At the r2SCAN meta-GGA level, BeReO<sub>3</sub> (space group R-3c) shows a density of 8.41 g/cm3 and a cohesive energy per atom of 5.93 eV atom⁻¹.
At the r2SCAN meta-GGA level, NbRhPt (space group Pnma) (no spin) shows a density of 13.94 g/cm3, a cohesive energy per atom of 6.46 eV atom⁻¹ and a total DOS at the Fermi energy of 0.80 per eV per atom.
At the r2SCAN meta-GGA level, PbV2O6 (space group C2/m) shows a density of 5.72 g/cm3, an energy above the convex hull of competing phases of 23 meV per atom and a cohesive energy per atom of 5.52 eV atom⁻¹. Experimentally, PbV2O6 (Pnma) has a density of 5.88 g/cm³.
At the r2SCAN meta-GGA level, gadolinium borate (space group P-1) shows a density of 6.20 g/cm3, an energy above the convex hull of competing phases of 17 meV per atom and a cohesive energy per atom of 7.04 eV atom⁻¹.
According to r²SCAN+U, FeTiOsO<sub>6</sub> (space group P312) has a density of 6.85 g/cm3.
At the DFT (PBE) level, CsKTe3 (space group Pmmm) shows a density of 4.36 g/cm3 and a cohesive energy per atom of 2.49 eV atom⁻¹.
At the r2SCAN meta-GGA level, Mn4Co2GaGe (space group C2) shows a density of 7.55 g/cm3, a cohesive energy per atom of 3.77 eV atom⁻¹ and a total DOS at the Fermi energy of 0.42 per eV per atom.
At the r2SCAN meta-GGA level, YAg<sub>2</sub>Si<sub>2</sub> (space group I4/mmm) shows a density of 6.52 g/cm3, an energy above the convex hull of competing phases of -23 meV per atom, a cohesive energy per atom of 4.26 eV atom⁻¹ and a total DOS at the Fermi energy of 0.19 per eV per atom.
According to r²SCAN+U, FeV<sub>3</sub>O<sub>9</sub> (space group Pnma) has a density of 2.28 g/cm3 and an energy above the convex hull of competing phases of 50 meV per atom.
According to r²SCAN+rVV10, LaScOSe<sub>2</sub> (space group Pnma) has a density of 5.69 g/cm3, an energy above the convex hull of competing phases of 45 meV per atom and a cohesive energy per atom of 6.12 eV atom⁻¹.
At the r2SCAN meta-GGA level, KAg2Bi (space group Cmmm) shows a density of 5.47 g/cm3, a cohesive energy per atom of 2.17 eV atom⁻¹ and a total DOS at the Fermi energy of 0.33 per eV per atom.
According to r2SCAN meta-GGA, PdPb<sub>2</sub> (space group I4/mcm) has a density of 12.20 g/cm3, an energy above the convex hull of competing phases of -3 meV per atom, a cohesive energy per atom of 3.46 eV atom⁻¹ and a total DOS at the Fermi energy of 0.50 per eV per atom.
According to r2SCAN meta-GGA, KPdF<sub>3</sub> (space group Pm-3m) has a density of 4.21 g/cm3 and a cohesive energy per atom of 3.56 eV atom⁻¹. In the lab, KPdF3 (orthorhombic, GdFeO3 type, Pnma) shows a density of 4.4 g/cm³ (calculated from X-ray cell).
According to r2SCAN meta-GGA, Mn<sub>2</sub>RuPt<sub>3</sub>Zn<sub>2</sub> (space group P4/mmm) has a density of 13.49 g/cm3, a cohesive energy per atom of 4.58 eV atom⁻¹ and a total DOS at the Fermi energy of 0.532 per eV per atom.
According to r²SCAN+U, La<sub>2</sub>MnVO<sub>6</sub> (space group P2<sub>1</sub>/c) has a density of 6.38 g/cm3 and an energy above the convex hull of competing phases of -2 meV per atom.
According to r²SCAN+rVV10, Cd<sub>2</sub>AuInSe<sub>4</sub> (space group I-4) has a density of 6.37 g/cm3, an energy above the convex hull of competing phases of 72 meV per atom and a cohesive energy per atom of 3.01 eV atom⁻¹.